Computed values

PET-OMAD-S (machine-learned potential) predicts that orthorhombic Au₂Ag₆As (Immm, #71) has a formation energy per atom of 0.02 eV per atom. HSE06 gives monoclinic Mg₂Mn₂S₃Te (Cm, #8) (moments aligned in the same direction) a max. atomic spin moment ms of 4.516 μ_B. HSE06 gives orthorhombic LaFe₂Si₂N (Cmmm, #65) (remark: not the ground state) a max. atomic spin moment ms of 2.560 μ_B. rSCAN gives Ag6SbPS6 (R3) a formation energy per atom of -0.19 eV per atom. PBEsol gives cubic TaMo₂ (Fd-3m, #227) a formation energy per atom of 0.05 eV per atom. SevenNet-l3i5 (machine-learned potential) gives tetragonal VCr₇ (I4/mmm, #139) a lowest zone-centre optic mode frequency (negative when imaginary) of 173.8 cm⁻¹. PBEsol predicts that tetragonal ZnLuAlS₄ (I-4, #82) has a lowest zone-centre optic mode frequency (negative when imaginary) of 77.08 cm⁻¹. r2SCAN-L predicts that HfRuRhIn (F-43m) (remark: doubtful) has an electronic DOS in a window of about ±0.4 eV centered on the Fermi energy of 0.200 states/eV per atom. PET-MAD-S 1.6 (machine-learned potential) gives tetragonal Sc₂AuIn (P4/mmm, #123) a lowest zone-centre optic mode frequency (negative when imaginary) of 65.27 cm⁻¹. SCAN gives trigonal MnZnS₂ (P3m1, #156) (ferromagnetic) a formation energy per atom of -0.97 eV per atom. TASK predicts that tetragonal silicon disulfide (I-42d, #122) (6 GPa) has an electron band mass of 0.41 m0. SOGGA11 predicts that cubic VCu₃ (Fm-3m, #225) has a formation energy per atom of 0.16 eV per atom.